First-principles data

| crystal | space group | theory | mean atomic volume [Å^3/atom] |
|---|---|---|---|
| CdHgSTe | Cm | HSE06 | 30.2 |
| copper zinc gallium selenide (CuZnGaSe₃) | Cm | HSE06 | 22.5 |
| silver yttrium sulfide (AgYS₂) | I4₁/amd | r2SCAN+D3(BJ) | 21.4 |
| vanadium tungsten phosphide (VWP₂) | Imm2 | TM | 13.6 |